CuPSe4 [C2/c] was studied in r²SCAN+rVV10, where its valence-band separation E_v1 − E_v2 equals 0.00 eV. C16H14INO [P2_1] was studied in r²SCAN+rVV10, where its valence-band separation E_v1 − E_v2 equals 0.00 eV. Within r2SCAN, CaH2O2-II is found to have a valence-band separation E_v1 − E_v2 of 0.00 eV. Within r2SCAN, CCaCsFO3 [P-62m] is found to have a valence-band separation E_v1 − E_v2 of 0.68 eV.